First-principles data

compound & space group & case & theory & remark & result \\
\hline
zinc-blende indium monophosphide & F$\bar{4}$3m & cadmium-for-indium substitution ($\mathrm{Cd_{In}}$), charge -1, no free-carrier scattering, 1e20 defects/cm³ & HSE06 (partly with r²SCAN force constants) + T-matrix and Boltzmann transport & the same calculation in r2SCAN missed its lab check on dopants that give free carriers; the defect's scattering is probably a little low & lattice thermal conductivity κ$_L$ at 300 K for a boundary mean free path of 20 nm 4.55 W/m-K; lattice thermal conductivity κ$_L$ at 300 K for a boundary mean free path of 100 nm 11.7 W/m-K; lattice thermal conductivity κ$_L$ at 300 K for a boundary mean free path of 1000 nm 28.6 W/m-K \\
wurtzite aluminium nitride & P6$_3$mc & zirconium-for-aluminum substitution ($\mathrm{Zr_{Al}}$), charge +1, no free-carrier scattering, 1e20 defects/cm³, averaged over directions & r²SCAN + T-matrix and Boltzmann transport & this method missed its lab check on dopants that give free carriers; the defect's scattering is probably a little low & lattice thermal conductivity at 300 K with defect scattering from force-constant changes only 217 W/m-K \\
diamond (carbon) & - & substitutional platinum atom ($\mathrm{Pt_{C}}$), charge -1, 3 unpaired electrons, no free-carrier scattering, 1e20 defects/cm³ & PBEsol (partly with r²SCAN force constants) + T-matrix and Boltzmann transport & the same calculation in r2SCAN missed its lab check on dopants that give free carriers; leaves out scattering by the defect's spin or reorientation; from a small supercell, whose images affect the defect strongly & lattice thermal conductivity at 300 K with defect scattering from the mass difference only 492 W/m-K; lattice thermal conductivity at 300 K with defect scattering from force-constant changes only 893 W/m-K \\
wurtzite zinc monoxide & P6$_3$mc & sodium-for-zinc substitution ($\mathrm{Na_{Zn}}$), charge -1, no free-carrier scattering, 1e20 defects/cm³, averaged over directions & r²SCAN + T-matrix and Boltzmann transport & this method missed its lab check on dopants that give free carriers; the defect's scattering is probably a little low & lattice thermal conductivity at 300 K with defect scattering from force-constant changes only 38.6 W/m-K \\
wurtzite gallium mononitride & P6$_3$mc & chromium-for-gallium substitution ($\mathrm{Cr_{Ga}}$), charge +1, 2 unpaired electrons, no free-carrier scattering, 1e20 defects/cm³, averaged over directions & HSE06 (partly with r²SCAN force constants) + T-matrix and Boltzmann transport & the same calculation in r2SCAN missed its lab check on dopants that give free carriers; the defect's scattering is probably a little low; leaves out scattering by the defect's spin or reorientation; the change in the bonds probably reaches beyond the atoms calculated; from a small supercell, whose images affect the defect strongly & lattice thermal conductivity κ$_L$ at 300 K for a boundary mean free path of 20 nm 19.5 W/m-K; lattice thermal conductivity κ$_L$ at 300 K for a boundary mean free path of 100 nm 50.4 W/m-K; lattice thermal conductivity κ$_L$ at 300 K for a boundary mean free path of 1000 nm 110 W/m-K \\
4H-carborundum & - & zinc-for-carbon substitution ($\mathrm{Zn_{C}}$), 4H polytype, hexagonal (h) C site, charge -1, 1 unpaired electron, no free-carrier scattering, averaged over directions & r²SCAN + T-matrix and Boltzmann transport & this method missed its lab check on dopants that give free carriers; the defect's scattering is probably a little low; leaves out scattering by the defect's spin or reorientation; rough, as it's largely extrapolated to long waves; rough, as its electronic state depends on the k-points & k$_L$ (300 K, defect conc. 1e21 cm⁻³) 40.2 W/m-K \\
IGZO & R3m & aluminum-for-zinc substitution ($\mathrm{Al_{Zn}}$), ordered model, charge +1, no free-carrier scattering, 1e20 defects/cm³, averaged over directions & PBEsol (partly with r²SCAN force constants) + T-matrix and Boltzmann transport & the same calculation in r2SCAN missed its lab check on dopants that give free carriers; the defect's scattering is probably a little low; the real, disordered material conducts heat much less well & lattice thermal conductivity at 300 K with defect scattering from force-constant changes only 21.8 W/m-K \\
rock-salt magnesium monoxide & - & fluorine in an interstitial position ($\mathrm{F_{i}}$), charge -1, no free-carrier scattering & PBEsol (partly with r²SCAN force constants) + T-matrix and Boltzmann transport & the same calculation in r2SCAN missed its lab check on dopants that give free carriers; the defect's scattering is probably a little low; may not be converged in the phonon mesh & phononic thermal conductivity at 300 K with 1 × 10¹⁷ defects per cubic centimeter 54.2 W/m-K; κ$_L$ at 300 K with 1 × 10¹⁸ defects/cm³ 53.7 W/m-K; lattice thermal conductivity at 300 K for a defect concentration of 1 × 10¹⁹ cm⁻³ 50.2 W/m-K; lattice thermal conductivity at 300 K for a defect concentration of 1 × 10²⁰ cm⁻³ 35.6 W/m-K; k$_L$ (300 K, defect conc. 1e21 cm⁻³) 15.4 W/m-K \\
zinc-blende InAs & F-43m & Hf on In's site, charge +1, no free-carrier scattering, 1e20 defects/cm³ & r²SCAN + T-matrix and Boltzmann transport & this method missed its lab check on dopants that give free carriers; the host's gap nearly or wholly closes in this functional & lattice thermal conductivity at 300 K with defect scattering from the mass difference only 19.3 W/m-K \\
monoclinic hafnium dioxide & - & arsenic-for-oxygen substitution ($\mathrm{As_{O}}$), threefold O site, charge -1, As relaxed off the site, no free-carrier scattering, 1e20 defects/cm³, averaged over directions & HSE06 (partly with r²SCAN force constants) + T-matrix and Boltzmann transport & the same calculation in r2SCAN missed its lab check on dopants that give free carriers; the defect's scattering is probably a little low; the host's anharmonic force constants fit less well than usual & lattice thermal conductivity at 300 K with defect scattering from force-constant changes only 9.56 W/m-K \\
beta-Ga2O3 & C2/m & interstitial F, charge -1, no free-carrier scattering, 1e20 defects/cm³, averaged over directions & PBEsol (partly with r²SCAN force constants) + T-matrix and Boltzmann transport & the same calculation in r2SCAN missed its lab check on dopants that give free carriers; the defect's scattering is probably a little low & phonon thermal conductivity at 300 K including only the defect's force-constant perturbation and not its mass 14.9 W/m-K \\
cubic gallium monoarsenide & - & strontium-for-gallium substitution ($\mathrm{Sr_{Ga}}$), charge -1, Sr relaxed off the site, no free-carrier scattering, 1e20 defects/cm³ & HSE06 (partly with r²SCAN force constants) + T-matrix and Boltzmann transport & the same calculation in r2SCAN missed its lab check on dopants that give free carriers; from a small supercell, whose images affect the defect strongly & lattice thermal conductivity at 300 K with defect scattering from the mass difference only 44.6 W/m-K \\
α-Al2O3 & R-3c & Sb on Al's site, neutral, averaged over directions & HSE06 (partly with r²SCAN force constants) + T-matrix and Boltzmann transport & the same calculation in r2SCAN missed its lab check; may not be converged in the phonon mesh & phononic thermal conductivity at 300 K with 1 × 10¹⁷ defects per cubic centimeter 37.3 W/m-K; κ$_L$ at 300 K with 1 × 10¹⁸ defects/cm³ 37.0 W/m-K; lattice thermal conductivity at 300 K for a defect concentration of 1 × 10¹⁹ cm⁻³ 34.7 W/m-K; lattice thermal conductivity at 300 K for a defect concentration of 1 × 10²⁰ cm⁻³ 25.5 W/m-K; k$_L$ (300 K, defect conc. 1e21 cm⁻³) 11.5 W/m-K \\
c-boron nitride & - & antimony-for-boron substitution ($\mathrm{Sb_{B}}$), charge +2, no free-carrier scattering & PBEsol (partly with r²SCAN force constants) + T-matrix and Boltzmann transport & the same calculation in r2SCAN missed its lab check on dopants that give free carriers; the defect's scattering is probably a little low; from a small supercell, whose images affect the defect strongly & phononic thermal conductivity at 300 K with 1 × 10¹⁷ defects per cubic centimeter 861 W/m-K; κ$_L$ at 300 K with 1 × 10¹⁸ defects/cm³ 820 W/m-K; lattice thermal conductivity at 300 K for a defect concentration of 1 × 10¹⁹ cm⁻³ 660 W/m-K; lattice thermal conductivity at 300 K for a defect concentration of 1 × 10²⁰ cm⁻³ 308 W/m-K; k$_L$ (300 K, defect conc. 1e21 cm⁻³) 77.0 W/m-K \\
c-indium sesquioxide & - & copper-for-indium substitution ($\mathrm{Cu_{In}}$), S6-symmetric In site, charge +2, no free-carrier scattering, 1e20 defects/cm³ & HSE06 (partly with r²SCAN force constants) + T-matrix and Boltzmann transport & the same calculation in r2SCAN missed its lab check on dopants that give free carriers; the defect's scattering is probably a little low & lattice thermal conductivity κ$_L$ at 300 K for a boundary mean free path of 20 nm 3.50 W/m-K; lattice thermal conductivity κ$_L$ at 300 K for a boundary mean free path of 100 nm 5.68 W/m-K; lattice thermal conductivity κ$_L$ at 300 K for a boundary mean free path of 1000 nm 9.38 W/m-K \\
diamond cubic elemental silicon & Fd$\bar{3}$m & substitutional gold atom ($\mathrm{Au_{Si}}$), charge -1, no free-carrier scattering, 1e20 defects/cm³ & HSE06 (partly with r²SCAN force constants) + T-matrix and Boltzmann transport & the same calculation in r2SCAN missed its lab check on dopants that give free carriers; rough, as its electronic state depends on the k-points; the force constants are rough & lattice thermal conductivity at 300 K with defect scattering from the mass difference only 61.3 W/m-K; lattice thermal conductivity at 300 K with defect scattering from force-constant changes only 65.4 W/m-K \\
wurtzite beryllium monoxide & P6$_3$mc & hafnium-for-beryllium substitution ($\mathrm{Hf_{Be}}$), charge +2, no free-carrier scattering, 1e20 defects/cm³ & r²SCAN + T-matrix and Boltzmann transport & this method missed its lab check on dopants that give free carriers; the defect's scattering is probably a little low; rough, as an atom is too loosely held to be harmonic & phonon thermal conductivity normal to the c-axis at 300 K 117 W/m-K; phonon thermal conductivity parallel to the c-axis at T = 300 K 125 W/m-K \\